{"formula": "strontium calcium antimonide SrCa₃Sb₈", "sg": "Cm", "xc": "AM05", "remark": "doubtful: it includes the strain energy of another functional's geometry", "mixing energy relative to SrSb₂ and CaSb₂ in the P21/m structure [meV per atom]": 7.632}